Computed values

We ran PBEsol+D3 on orthorhombic K₅RbAu₄BrCl (space group #44) and found that its energy of mixing from Rb6Au4BrCl and K6Au4BrCl in the I4/mmm structure is 0.848 meV/atom.